At the r2SCAN meta-GGA level, Nb5Ru6Sn (Immm) shows an unscreened intraband plasma energy of 3.15 eV, a minimum unscreened ħω_p over polarizations of 2.44 eV, a lowest volume plasmon energy E_p of 15.37 eV, an α_s (opaque sample) of 40 %, a luminous transmittance of a 10 nm thick film of 12 % and a hyperbolic window width of 0.00 eV.